crystal  space group  case  theory  remark  result
Ir atom inserted into amorphous TiSi<sub>2</sub>O<sub>6</sub>  -  q = +1 e, averaged over the simulation cells  r2SCAN+rVV10 on r2SCAN geometries  not checked against measurements; a learned potential made the glass; a lower path may be missing  barrier to migrate 10 Å from its lowest site 2.19 eV
In-Ga-O in the amorphous phase (In:Ga at. ratio 1:5)  -  O atom (bonded to 1 In and 2 Ga; 3.09 Å from the defect) at an O vacancy holding two H (charge 0; as two H on metals; the missing O was bonded to 3 Ga; nearest metals Ga at 1.9 Å, Ga at 1.9 Å, Ga at 2.1 Å, Ga at 3.1 Å and Ga at 3.6 Å)  LAK on r2SCAN geometries  such values missed their lab check; a learned potential made the glass  quadrupole coupling C_Q of ¹⁷O 4.42 MHz
unsupported 2-cation-layer ZrO<sub>2</sub> (001) slab cleaved from the tetragonal P42/nmc phase  -  Miller indices referred to a 3.6 × 3.6 × 5.2 Å cell, 2 H<sub>2</sub>O adsorbed per 26 Å² surface cell on each side  r2SCAN+rVV10  not checked against measurements; it may have no barrier to the lower form; sensitive to the arrangement of H; only metastable  magnitude of the difference between its faces' vacuum levels 0.62 eV; change in ionisation energy from the bare film (from the bulk band edge, mean of both faces) -1.64 eV
a Si vacancy with added 4 H near the interface of Si4O5N2 on Si(001)  -  3.4 Å into the Si from interface 1  hybrid DFT (HSE06)  one site in one model; a nearby site is lower; a lower state of another sort isn't counted; a broken-symmetry spin state; not checked against measurements  passivation reaction energy (negative if exothermic) exchanging atoms with H2 molecules (Fermi level at mid-gap of Si) -3.58 eV
amorphous InGaZnO4 (cooled at 270 K/ps)  -  Ga atom (neighbours O at 1.86, 1.87, 1.88 and 1.89 Å; nearest metal Ga at 3.10 Å; 4.35 Å from the defect) at an O vacancy with one H 3.7 Å away (charge 0; as H on metal; the missing O was bonded to 2 In and 1 Ga; the metals nearest to the vacant site are In at 2.0 Å, Zn at 2.2 Å, Zn at 2.6 Å, Zn at 2.7 Å and Ga at 2.9 Å)  HSE06 on r2SCAN geometries  a learned potential made the glass; it may ionize in a larger cell  net s spin on the atom (in its PAW sphere) 0.002 electrons; net p spin on the atom (in its PAW sphere) 0.001 electrons; net d spin on the atom (in its PAW sphere) 0.000 electrons
In-Zn-O in the amorphous phase (In:Zn at. ratio 1:1)  -  O atom (bonded to 3 In and 1 Zn; 3.37 Å from the defect) at an O vacancy holding one H (charge +1; as H on metal; the missing O was bonded to 2 In and 2 Zn; nearest metals Zn at 1.9 Å, In at 2.1 Å, Zn at 2.6 Å, In at 3.0 Å and In at 3.6 Å)  DFT (r2SCAN)  such values missed their lab check; a learned potential made the glass  quadrupole coupling C_Q of ¹⁷O -2.21 MHz; field-gradient asymmetry η 0.70
Zn/Ta co-substituted anatase TiO<sub>2</sub> with 4 Zn and 8 Ta on the Ti sublattice per 12 f.u.  -  relaxed to zero stress, lowest-energy configuration sampled  r2SCAN+rVV10  this method missed its lab check; these methods wrongly put other TiO2 phases below rutile  energy relative to the rutile phase 137.0 meV per formula unit
HfZrO<sub>4</sub>  Pc  nearest-neighbor Va<sub>Zr</sub>–W<sub>Hf</sub> pair, polar orthorhombic phase, Hf and Zr in alternate (001) planes, charge -1, spin 1/2, about C1 symmetry, nucleus: Hf with 7 O at 2.01 to 2.29 Å, 2.12 Å from the atom with the most spin  r2SCAN on HSE06 geometries  this charge is never the stable one; the isotropic part lacks core polarization  isotropic ¹⁷⁷Hf hyperfine coupling a -22.0 MHz; axial ¹⁷⁷Hf hyperfine coupling b (A∥ = a + 2b) -0.64 MHz